{"compound": "Sr4SnTe5", "space_group": "I4, no. 79", "method": "r²SCAN+rVV10 shifted to the HSE06 gap", "refractive index at 589 nm (across c)": 2.95, "refractive index at 589 nm (along c)": 4.13}
{"compound": "SrZr4(PO4)6", "space_group": "R-3, no. 148", "method": "r²SCAN shifted to the HSE06 gap", "refractive index at 589 nm (across c)": 1.67, "refractive index at 589 nm (along c)": 1.69}
{"compound": "C16H28O2S2Si4", "space_group": "P-1, no. 2", "method": "r²SCAN+rVV10 shifted to the HSE06 gap", "refractive index at 589 nm (at 23° from b)": 1.59, "refractive index at 589 nm (at 37° from a)": 1.78, "refractive index at 589 nm (at 18° from c)": 1.80}
{"compound": "dichromium pentoxide", "space_group": "P2_12_12_1, no. 19", "method": "r²SCAN+U shifted to the HSE06 gap", "refractive index at 589 nm (along a)": 4.10, "refractive index at 589 nm (along b)": 2.71, "refractive index at 589 nm (along c)": 2.77}
{"compound": "C6H8MnN10O2", "space_group": "Aea2, no. 41", "method": "r²SCAN+rVV10 shifted to the HSE06 gap", "refractive index at 589 nm (along a)": 1.75, "refractive index at 589 nm (along b)": 1.81, "refractive index at 589 nm (along c)": 1.66}
{"compound": "MgGa2Te2Se2", "space_group": "C2, no. 5", "method": "r²SCAN+rVV10 shifted to the HSE06 gap", "refractive index at 589 nm (at 57° from c)": 2.88, "refractive index at 589 nm (along b)": 2.89, "refractive index at 589 nm (at 13° from a)": 2.98}
{"compound": "CdSnGe2Cl8", "space_group": "P-1, no. 2", "method": "r²SCAN+rVV10 shifted to the HSE06 gap", "refractive index at 589 nm (at 39° from a)": 2.12, "refractive index at 589 nm (at 41° from c)": 2.16, "refractive index at 589 nm (at 39° from b)": 2.19}
{"compound": "Tl2BeGeTe4", "space_group": "I-42m, no. 121", "method": "r²SCAN+rVV10 shifted to the HSE06 gap", "refractive index at 589 nm (across c)": 3.81, "refractive index at 589 nm (along c)": 4.89}
{"compound": "BaYAgTe3", "space_group": "P2_1/m, no. 11", "method": "r²SCAN+rVV10 shifted to the HSE06 gap", "refractive index at 589 nm (at 37° from c)": 3.04, "refractive index at 589 nm (along b)": 3.13, "refractive index at 589 nm (at 52° from a)": 3.16}
{"compound": "SrAgPoF", "space_group": "P4/nmm", "method": "r²SCAN shifted to the HSE06 gap", "refractive index at 589 nm (across c)": 2.96, "refractive index at 589 nm (along c)": 2.89}
{"compound": "AgBiNiF6", "space_group": "P-31c, no. 163", "method": "r²SCAN+U shifted to the HSE06 gap", "refractive index at 589 nm (across c)": 1.71, "refractive index at 589 nm (along c)": 1.65}
{"compound": "K2UGeO6", "space_group": "P4_2/m, no. 84", "method": "r²SCAN shifted to the HSE06 gap", "refractive index at 589 nm (across c)": 1.81, "refractive index at 589 nm (along c)": 1.75}
{"compound": "Dy(IO3)3", "space_group": "P21/c", "method": "r²SCAN shifted to the HSE06 gap", "refractive index at 589 nm (along b)": 2.00, "refractive index at 589 nm (at 8° from c)": 2.04, "refractive index at 589 nm (nearly perpendicular to the bc plane)": 2.11}
{"compound": "CuNi2TeO6", "space_group": "P1, no. 1", "method": "r²SCAN+U shifted to the HSE06 gap", "refractive index at 589 nm (at 62° from b)": 2.09, "refractive index at 589 nm (at 6° from c)": 2.17, "refractive index at 589 nm (at 27° from a)": 2.21}
{"compound": "AgCu2F8", "space_group": "P2_1/c, no. 14", "method": "r²SCAN shifted to the HSE06 gap", "refractive index at 589 nm (at 13° from a)": 1.76, "refractive index at 589 nm (along b)": 2.26, "refractive index at 589 nm (at 50° from c)": 2.46}
{"compound": "Bi2InNbO7", "space_group": "Imma, no. 74", "method": "r²SCAN shifted to the HSE06 gap", "refractive index at 589 nm (along a)": 2.61, "refractive index at 589 nm (along b)": 2.54, "refractive index at 589 nm (along c)": 2.52}
{"compound": "barium superoxide", "space_group": "C2, no. 5", "method": "r²SCAN shifted to the HSE06 gap", "refractive index at 589 nm (at 51° from a)": 1.86, "refractive index at 589 nm (at 32° from c)": 2.09, "refractive index at 589 nm (along b)": 2.17}
{"compound": "C11H12N2O2", "space_group": "P-1, no. 2", "method": "r²SCAN+rVV10 shifted to the HSE06 gap", "refractive index at 589 nm (at 48° from b)": 1.56, "refractive index at 589 nm (at 50° from c)": 1.85, "refractive index at 589 nm (at 44° from a)": 1.98}
{"compound": "NaLiUBr6", "space_group": "P-31c", "method": "r²SCAN+U shifted to the HSE06 gap", "refractive index at 589 nm (across c)": 1.87, "refractive index at 589 nm (along c)": 1.84}
{"compound": "Na4CoPd3O8", "space_group": "C2/m", "method": "r²SCAN+U shifted to the HSE06 gap", "refractive index at 589 nm (at 31° from a)": 2.45, "refractive index at 589 nm (along b)": 3.15, "refractive index at 589 nm (at 57° from c)": 3.71}
{"compound": "Rb2BaUTe4", "space_group": "P2/m", "method": "r²SCAN+rVV10 shifted to the HSE06 gap", "refractive index at 589 nm (at 38° from c)": 2.32, "refractive index at 589 nm (at 20° from a)": 2.62, "refractive index at 589 nm (along b)": 2.67}
{"compound": "LiCeSn2Br8", "space_group": "P2/m", "method": "r²SCAN+U shifted to the HSE06 gap", "refractive index at 589 nm (at 9° from a)": 2.05, "refractive index at 589 nm (along b)": 2.05, "refractive index at 589 nm (nearly perpendicular to the ab plane)": 2.07}
{"compound": "BaPb3Br4F4", "space_group": "P4mm, no. 99", "method": "r²SCAN shifted to the HSE06 gap", "refractive index at 589 nm (across c)": 2.19, "refractive index at 589 nm (along c)": 2.07}
{"compound": "CePtCl6", "space_group": "C2/m, no. 12", "method": "r²SCAN+rVV10 shifted to the HSE06 gap", "refractive index at 589 nm (along b)": 2.12, "refractive index at 589 nm (at 3° from c)": 2.52, "refractive index at 589 nm (nearly perpendicular to the bc plane)": 2.93}
{"compound": "Sr2ZnSnSe5", "space_group": "Cmc2_1, no. 36", "method": "r²SCAN+rVV10 shifted to the HSE06 gap", "refractive index at 589 nm (along a)": 3.18, "refractive index at 589 nm (along b)": 2.98, "refractive index at 589 nm (along c)": 2.97}
{"compound": "Sr2BiGaO6", "space_group": "P21/c", "method": "r²SCAN shifted to the HSE06 gap", "refractive index at 589 nm (at 4° from c)": 2.39, "refractive index at 589 nm (along b)": 2.40, "refractive index at 589 nm (nearly perpendicular to the bc plane)": 2.40}
{"compound": "NbS2Br2", "space_group": "P-1", "method": "r²SCAN+rVV10 shifted to the HSE06 gap", "refractive index at 589 nm (nearly perpendicular to the ab plane)": 2.47, "refractive index at 589 nm (at 58° from b)": 2.64, "refractive index at 589 nm (at 28° from a)": 2.76}
{"compound": "Rb2AgBr3Cl", "space_group": "Amm2, no. 38", "method": "r²SCAN+rVV10 shifted to the HSE06 gap", "refractive index at 589 nm (along a)": 1.64, "refractive index at 589 nm (along b)": 1.87, "refractive index at 589 nm (along c)": 1.69}
{"compound": "CaSnIrO6", "space_group": "P-31c, no. 163", "method": "r²SCAN shifted to the HSE06 gap", "refractive index at 589 nm (across c)": 3.48, "refractive index at 589 nm (along c)": 2.71}
{"compound": "SrCa7Mn5Ti3O22", "space_group": "P1, no. 1", "method": "r²SCAN+U shifted to the HSE06 gap", "refractive index at 589 nm (at 39° from a)": 2.39, "refractive index at 589 nm (at 40° from c)": 2.47, "refractive index at 589 nm (at 13° from b)": 2.61}
{"compound": "K2Dy2PaS6", "space_group": "C2/m, no. 12", "method": "r²SCAN+rVV10 shifted to the HSE06 gap", "refractive index at 589 nm (perpendicular to the ab plane)": 2.08, "refractive index at 589 nm (along a)": 2.59, "refractive index at 589 nm (along b)": 2.59}
{"compound": "Tl3Ca2Cl7", "space_group": "Cmmm, no. 65", "method": "r²SCAN shifted to the HSE06 gap with spin–orbit coupling", "refractive index at 589 nm (along a)": 1.93, "refractive index at 589 nm (along b)": 1.94, "refractive index at 589 nm (along c)": 1.97}